Computed values

The Li–Sc complex (Li_Al–Sc_Al) in AlN (aluminum nitride) (charge -1, spin 1/2, about Cs symmetry, nucleus: Al with 4 N at 1.85 to 1.91 Å, 1.85 Å from the atom with the most spin, mean of 2 alike) was studied in HSE, where its quadrupole coupling eQVzz/h of ²⁷Al equals 5.21 MHz, its field-gradient asymmetry η equals 0.50, its net spin on the atom (in its Voronoi cell) equals -0.002 electrons, its net s spin on the atom (in its PAW sphere) equals -0.003 electrons, its net p spin on the atom (in its PAW sphere) equals -0.005 electrons and its net d spin on the atom (in its PAW sphere) equals 0.004 electrons.

F on O's site next to interstitial H in θ-Al2O3 in C2/m (charge -1, spin 1/2, on the O site with 3 Al at a mean 1.83 Å, about C1 symmetry, nucleus: Al with 6 O at 1.79 to 2.03 Å, 3.24 Å from the atom with the most spin) was studied in DD-PBE0 on HSE06 geometries (remark: this charge is never the stable one), where its quadrupole coupling eQVzz/h of ²⁷Al equals -7.94 MHz and its net spin on the atom (in its Voronoi cell) equals 0.013 electrons.